Computed values

Mo2ZrN [Cmmm, no. 65] was studied in LDA, where its DOS near EF (about ±0.2 eV) equals 0.864 states/eV per atom and its average electron speed at the Fermi level equals 3.271 10⁵ m/s.

Within HLE17, MnCo2Pd [P4mm] is found to have a DOS near EF (about ±0.2 eV) of 0.636 states/eV per atom, an average electron speed at the Fermi level of 3.468 10⁵ m/s, a spin polarization near EF of -65.79 % and a maximum site-projected spin moment of 3.962 Bohr magnetons.

SrAu2P [I-4m2, no. 119] was studied in r²SCAN+rVV10, where its DOS near EF (about ±0.2 eV) equals 0.461 states/eV per atom and its average electron speed at the Fermi level equals 4.151 10⁵ m/s.

HfZrCS [R3m, no. 160] was studied in vdW-DF-cx, where its DOS near EF (about ±0.2 eV) equals 0.098 states/eV per atom.

Within HSE06, Ca2N2F [C2/c] is found to have a DOS near EF (about ±0.2 eV) of 0.149 states/eV per atom.

Within PBEsol, NbV2Si [Ama2, no. 40] is found to have a DOS near EF (about ±0.2 eV) of 1.359 states/eV per atom, a G_VRH of 67.92 GPa, a VRH-averaged elastic modulus E of 183.1 GPa, a VRH Poisson's ratio of 0.348, a polycrystalline longitudinal sound velocity of 6.595 km s⁻¹ and a transverse acoustic velocity vT in polycrystalline form of 3.188 km s⁻¹.

W2NbC2Si [Cm, no. 8] was studied in BEEF-vdW, where its DOS near EF (about ±0.2 eV) equals 0.527 states/eV per atom.

Within SOGGA, Zn3In [I4/mmm, no. 139] (with the lattice vectors of Pd3In) is found to have a DOS near EF (about ±0.2 eV) of 0.279 states/eV per atom.

Within r²SCAN+rVV10, CaPtN [P4_2/mmc, no. 131] is found to have a DOS near EF (about ±0.2 eV) of 0.301 states/eV per atom, a direction-averaged Drude plasma frequency of 4.959 eV, an intraband plasma energy for polarisation parallel to the basal plane of 6.032 eV, an unscreened plasma frequency along c of 1.000 eV, a ρ0λ averaged over transport directions of 14.95 10⁻¹⁶ Ω m² and a product of resistivity and electron mean free path in the ab plane of 10.14 10⁻¹⁶ Ω m².

Within HSE06, In4NP3 [R3m, no. 160] (+1% biaxial strain parallel to (0001)) (remark: doubtful: the average over energy may be far from the value at the Fermi level itself, and can even change the other way) is found to have a DOS near EF (about ±0.2 eV) of 0.031 states/eV per atom.

Within r²SCAN+SOC, TiCu3 [Fm-3m, no. 225] is found to have a DOS near EF (about ±0.2 eV) of 0.712 states/eV per atom.

rutile MoO2 [P42/mnm] (+3.6% shear strain between [110] and [001]) was studied in vdW-DF (remark: doubtful: the run may have ended in a false, metastable or unconverged electronic or spin state), where its DOS near EF (about ±0.2 eV) equals 1.315 states/eV per atom and its maximum site-projected spin moment equals 0.001 Bohr magnetons.

Within r²SCAN, ZrCo3B [Pm-3m, no. 221] is found to have a DOS near EF (about ±0.2 eV) of 0.296 states/eV per atom.

Within TM, HfTe [P-6m2, no. 187] (4 GPa) is found to have a DOS near EF (about ±0.2 eV) of 0.110 states/eV per atom.

Within AM05, ZrAl2 (zirconium dialuminide) [P6/mmm, no. 191] is found to have a DOS near EF (about ±0.2 eV) of 0.401 states/eV per atom and an average electron speed at the Fermi level of 6.175 10⁵ m/s.

SrCa2Ga3 [P4/mmm] was studied in PBEsol (remark: doubtful), where its DOS near EF (about ±0.2 eV) equals 0.566 states/eV per atom.

Within PBEsol, Sc2IrCo [Fm-3m, no. 225] is found to have a DOS near EF (about ±0.2 eV) of 0.347 states/eV per atom, an average electron speed at the Fermi level of 4.609 10⁵ m/s, a spin polarization near EF of 32.83 % and a maximum site-projected spin moment of 0.421 Bohr magnetons.

HfNi2Si2 [I4/mmm] was studied in BLYP, where its DOS near EF (about ±0.2 eV) equals 0.528 states/eV per atom.

Within r²SCAN, ScLiGaAl [Pmmm, no. 47] is found to have a DOS near EF (about ±0.2 eV) of 0.451 states/eV per atom and an average electron speed at the Fermi level of 5.531 10⁵ m/s.

SnGe [P-6m2, no. 187] (under uniaxial strain of -2% in the [0001] direction) was studied in optPBE-vdW, where its DOS near EF (about ±0.2 eV) equals 0.059 states/eV per atom, its strain energy per atom equals 3.983 meV atom⁻¹ and its axial stress under uniaxial loading (tensile positive) equals -2.070 GPa.

Pd3B [P6_322, no. 182] was studied in HSE06, where its DOS near EF (about ±0.2 eV) equals 0.284 states/eV per atom.

Within TM, Hf2MoPt [Fm-3m] is found to have a DOS near EF (about ±0.2 eV) of 0.334 states/eV per atom and an average electron speed at the Fermi level of 4.428 10⁵ m/s.

Sr3ZnIn2 [P4/mmm, no. 123] was studied in HSE06, where its DOS near EF (about ±0.2 eV) equals 0.495 states/eV per atom.

YAg3P [P4mm] (on the lattice of YPt3P) was studied in WC, where its DOS near EF (about ±0.2 eV) equals 0.373 states/eV per atom.